DFT results

gaseous Rh(NH3)⁺, triplet, cation of: amminerhodium; ωB97X-D3(BJ); Rh Hirshfeld charge: 0.67 e; q_Hirshfeld(NH3): 0.34 e; Hirshfeld spin density on Rh: 1.95; Hirshfeld spin population on the NH3 ligand: 0.05
gaseous Rh(MeCp)(CO)⁺, doublet, cation of: carbonyl(methylcyclopentadienyl)rhodium; ωB97X-D3(BJ); Rh Hirshfeld charge: 0.46 e; Hirshfeld partial charge of the methylcyclopentadienyl (MeCp) ligand: 0.42 e; carbonyl ligand Hirshfeld charge q(CO): 0.11 e; Hirshfeld spin density on Rh: 0.66; Hirshfeld ρ_spin(MeCp): 0.28; Hirshfeld spin population on the carbonyl ligand: 0.06
gaseous RhCp(CO)(NMe3)⁺, doublet, cation of: carbonyl(cyclopentadienyl)(trimethylamine)rhodium; ωB97X-D3(BJ); Rh Hirshfeld charge: 0.37 e; Hirshfeld fragment charge of Cp: 0.21 e; carbonyl ligand Hirshfeld charge q(CO): 0.07 e; Hirshfeld charge on the trimethylamine ligand: 0.35 e; Hirshfeld spin density on Rh: 0.63; Hirshfeld spin density on the cyclopentadienyl ligand: 0.29
gaseous RhF2(OH)⁺, doublet, cation of: difluoro(hydroxo)rhodium; ωB97X-D3(BJ) (remark: a ground state's spin is unsure); Rh Hirshfeld charge: 1.11 e; charge on each fluorine atom by Hirshfeld partitioning: -0.12 e; Hirshfeld charge on the OH ligand: 0.13 e; Hirshfeld spin density on Rh: 0.91; Hirshfeld spin population ρ_spin of each F: 0.03; spin population (Hirshfeld) of the hydroxido ligand: 0.03